tetragonal P42/nmc Hf0.5Zr0.5O2 with La substituting 6.25% of the cation sites and charge-compensating vacancies on 1.56% of the O sites, epitaxially strained to the (111) plane of the polar phase at +1% biaxial strain, in its own lowest-energy orientation, single Hf15Zr15La2O63 SQS by HSE06 on r2SCAN+rVV10 geometries (remark: not checked against measurements; the tetragonal cell is distorted, and is tetragonal only on average) => computed bandgap (counting any defect levels) 5.57 eV
wurtzite ZnO with Mg on 50% of the cation sites, (0001) film at +2% biaxial strain, one quasi-random Zn24Mg24O48 cell, uniform polarization reversal through the layered hexagonal structure by GGA-PBEsol => Ps along c (ΔP/2) 70.7 μC/cm2
bare Mo(110), reaction Ru(EtCp)2 → Ru(EtCp)* + EtCp* (Ru(EtCp)2 = bis(ethylcyclopentadienyl)ruthenium) at a full inhibitor layer of butanal (bound by butanal → C4H7O* + ½ H2; 5.9 per nm²), 1.54 nm² cell by r2SCAN+rVV10 (remark: not checked against measurements; a structure isn't fully relaxed; from a constrained structure, not a true saddle) => transition-state energy referenced to the reactants at infinite separation 8.16 eV, energy barrier with respect to the adsorbed state 8.78 eV, ΔE‡ shift of the TS level by the inhibitor (inhibited − uninhibited, best site on each) 10.65 eV
otherwise clean GaN(10-10), reaction NH3(g) + H* → NH2* + H2(g) (exchange with a surface group; the molecule's H atom bonds to the surface group's H atom, and the rest of the molecule stays on the surface) at a surface Ga atom, 1.32 nm² cell by r2SCAN+rVV10 => transition-state interatomic distance of the H–H bond made in the reaction 0.76 Å, d(N–H) at the TS (bond cleaved) 2.41 Å, d(Ga–H) at the TS (bond cleaved) 2.34 Å, lower limit of the transition-state imaginary frequency 146 cm⁻¹
AlHCp adsorbed on Al-terminated Al3Ta(110) by RPBE//rev-vdW-DF2 (remark: the same calculation in rev-vdW-DF2 missed its lab check) => formation energy relative to Al(s), CH4(g) and H2(g) 6.17 eV
freestanding HfO2 membrane with (100) faces and 8 cation layers, derived from the centrosymmetric Pbcn polymorph, orientation given in the axes of a 4.9 × 5.7 × 5.2 Å cell, both faces clean by r2SCAN+rVV10 (remark: not checked against measurements) => layer-averaged bond length for cation layer 1 (layer 1 outermost, both faces averaged) 2.010 Å, layer-averaged bond length for cation layer 2 (layer 1 outermost, both faces averaged) 2.081 Å, layer-averaged bond length for cation layer 3 (layer 1 outermost, both faces averaged) 2.082 Å, layer-averaged bond length for cation layer 4 (layer 1 outermost, both faces averaged) 2.082 Å
α-cristobalite SiO2(101) with 4.9 single silanols per nm², surface O atom (bonded to H and Si, and to Hf of the adsorbate; donating an H bond to O; level with the adsorbate-free surface's top heavy atom) beside the adsorbed product of the step O-HfBr3* + H2S → O-HfBr2(SH)* + HBr (earlier: HfBr4 binds at O-H and loses Br as HBr), coverage 0.61 per nm² by r2SCAN+rVV10 (remark: the product may have lower forms) => bonded O–H distance 0.97 Å, bonded O–Si distance 1.68 Å, oxygen–hafnium bond distance to the adsorbate 2.35 Å, H···acceptor distance of the hydrogen bond donated to O 2.29 Å
wurtzite-structure Al0.83Sc0.17N with 12.5% of its cation sites occupied by La, fully relaxed, single Al34Sc8La6N48 SQS by r2SCAN+rVV10 => effective coordination number of aluminum 3.9, average bond length lav of Al 1.918 Å, effective coordination number of lanthanum 4.1, average bond length lav of La 2.333 Å, effective coordination number of scandium 3.9, average bond length lav of Sc 2.088 Å
V_O in a-In-Ga-Zn-O (In:Ga:Zn = 2:3:1), 174-atom supercell, sample 3 by HISS + transition-state theory with r2SCAN prefactors (remark: a learned potential made the glass; not checked against measurements) => log10 of the defect diffusion coefficient in cm²/s for charge state +2 at 100 °C -22.4, log10 of the defect diffusion coefficient in cm²/s for charge state +2 at 200 °C -18.0, log10 of the defect diffusion coefficient in cm²/s for charge state +2 at 300 °C -15.2, log10 of the defect diffusion coefficient in cm²/s for charge state +2 at 400 °C -13.2
the gas-phase dissociative electron attachment e⁻ + Ga(CF3)3 → Ga(CF3)2⁻ + CF3 by ωB97M-V//ωB97X-D3(BJ) (remark: not checked against measurements) => 0 K thermochemical threshold energy 0.13 eV
reaction [Ba(H2O)9]²⁺ + C2H3O2⁻ ⇌ [Ba(C2H3O2)(H2O)7]⁺ + 2 H2O in aqueous solution, ligand, in any protonation state: acetate by r2SCAN-D4/SMD//B3LYP-D4 with 12 explicit outer waters (remark: the same calculation in ωB97M-V/SMD missed its lab check; the method's mean absolute error on like measurements is 1.9 log units) => log10 of the stability constant at 25 °C 0.2
otherwise hydrogen-covered (000-1) face of 4H-SiC with bilayer steps, reaction C2H5* → H* + C2H4(g) (β-hydride elimination; the group's β H atom goes to the Si atom that bore the alkyl) at two neighbouring atoms of a step's edge (Si-C2H5 and Si-H), surface cell area 2.62 nm² by r2SCAN+rVV10 => TS distance between the H and Si atoms that become bonded 1.63 Å, d(C–H) at the TS (bond cleaved) 1.35 Å, R(Si-C) in the transition-state geometry, shorter of the two bonds broken 2.33 Å, R(Si-C) in the transition-state geometry, longer of the two bonds broken 2.33 Å, lower limit of the transition-state imaginary frequency 713 cm⁻¹
a-Al2O3 with 7.2 F/nm², reaction Al(PMe3)* + 3 F* → Al vacancy + AlF3(PMe3)(g) at a top Al atom (originally bonded to 2 O and 2 F), surface unit cell of 1.11 nm² by HSE06-D3(BJ)//r2SCAN+rVV10 (remark: not checked against measurements; one patch of a glass that a learned potential made; the surface is metastable, as it has a lower form) => energy change on desorption of the etch product 3.34 eV
Al in place of W in the W(110)/HfO2 (amorphous)/W(110) heterostructure with a surplus of 6.2 O per nm², outermost electrode layer at interface 1, site coordinated by 2 O + 6 W, 8.8×10¹³ cm⁻² by LAK (remark: one site in one model; includes a wider rearrangement of the stack; only its sign was checked against measurements) => Δφbn (positive if EWF rises) 0.01 eV
Si-H bond cleavage in Si(OSiH3)3-H (cluster model of Si native oxide) by aqueous H2F3⁻, explicit solvation by 3 further H2O, 1 mol dm⁻³ etchant, by an associative mechanism by ωB97M-V/SMD//B3LYP-D4 (remark: this method missed its lab check; the change with temperature is unreliable; B3LYP-D4 and ωB97M-V disagree, so the saddle may be misplaced) => maximum Gibbs energy rise from the reactants or any minimum to a later transition state at 80 °C 89.9 kJ/mol, log10 of the reaction rate per bond in 1/s from the Eyring equation at 80 °C with 1 M etchant -0.4
cubic RhAl [Pm-3m, #221], V_Rh–Cl complex, Cl adjacent to 8 Al and 5 Rh by r²SCAN => nearest Cl–Al separation 2.44 Å, nearest Cl–Rh separation 2.62 Å, off-centre distance of chlorine from the closest ideal rhodium site (vacated) 0.46 Å
pre-reactive complex for the protonolysis reaction Nb(CH3)3Cl2 + HCl → Nb(CH3)2Cl3 + CH4 in the gas phase, singlet state by ωB97X-D3(BJ) => H–C distance (bond formed in the reaction) 3.32 Å, MBO of the H–C bond that forms in the reaction 0.00
CoSi [P213], free-standing 0.42 nm diameter [110] nanowire, 8 atoms per repeat, as Co4Si4 by r²SCAN (remark: partly reconstructed from the ideal cut; magnetic here, unlike the bulk, perhaps spuriously) => mean relative bond-length change Δd/d0 on relaxing the ideal bulk-truncated structure 0.7 %, largest center-to-center distance between atoms across the nanowire 3.2 Å
gaseous SrMe2 by PBE0-D3(BJ) => permanent dipole moment 6.34 D, HOMO level -4.99 eV, computed E_LUMO − E_HOMO 3.42 eV, zero-point vibrational energy 169.1 kJ/mol, standard absolute molar entropy, 298 K 352 J/(mol K), harmonic wavenumber of the strongest infrared band 3050 cm⁻¹
tungsten segregated at the Mo(110)∥Ti(0001) coincidence interface, interstitial solute at its most stable position, 1.05 nm² of interface per solute, lattices rotated 0.4° and matched at 15:14 surface cells, imposed titanium strains 1.4% and -0.6% by r²SCAN (remark: not checked against measurements; an idealized interface, with no sites tried inside the Ti; the partner has distorted; a lower, rearranged form isn't counted) => impurity segregation energy with respect to the substitutional position in bulk Mo (negative = attractive) -0.49 eV
TS2 (aqueous Si–N cleavage by OH⁻, Si(OH)3-NHSi(CH3)3 cluster model of SiCN), 3 further explicit waters, etchant at 1 mol/L, associative path; at this point: H transfer by ωB97M-V/SMD//B3LYP-D4 => Si–N(leaving group) Wiberg bond index 0.53, IAO partial charge of the central Si 1.82 e, IAO partial charge of the leaving nitrogen atom -1.05 e
decomposition of adsorbed CH3OH to adsorbed CH3 and adsorbed OH on the Ir(111) surface by optB88-vdW//rev-vdW-DF2 (remark: the same calculation in rev-vdW-DF2 missed its lab check) => Ea from the adsorbed reactant 2.13 eV, transition-state energy referenced to the vapor-phase reactant 1.41 eV
Al(N(CH3)2)I* and I* formation from Al(N(CH3)2)I2* on the Al3Sc(111) surface terminated by aluminum and scandium by rev-vdW-DF2 (remark: this method puts whole depositions too far uphill) => reaction energy E_rxn, non-interacting separate adsorbates -0.12 eV
clean InP(110), reaction Si (adatom) + In (top layer) → Si (top layer) + In (adatom) (incorporation of an adatom), 1.47 nm² cell by rev-vdW-DF2//r2SCAN+rVV10 (remark: not checked against measurements) => ΔE_inc (negative if favourable) -1.41 eV